Simulation summary

low-density a-InGaZnO$_4$ (5.53 g/cm³) with interstitial H (168-atom sample no. 5) was studied in HISS + transition-state theory with r²SCAN prefactors (remark: a learned potential made the glass; the activation energy is too high, to judge by measurements), where its log₁₀ D$_q$ (cm² s⁻¹), q = +1, at 100 °C equals -24.0, its log₁₀ D$_q$ (cm² s⁻¹), q = +1, at 200 °C equals -19.1, its log₁₀ D$_q$ (cm² s⁻¹), q = +1, at 300 °C equals -15.9 and its log₁₀ D$_q$ (cm² s⁻¹), q = +1, at 400 °C equals -13.7.